## Ta₈CN₇ (Fm3̄m, cubic)
r²SCAN results
magnetic moment: 0.0 μB/atom

## Y4Ge3 (I-43d)
r²SCAN results
magnetic moment: 0.0 μB/atom